With r2SCAN+U, we obtain for U3O8 (Cmmm) a mh* along b of 27 m_e.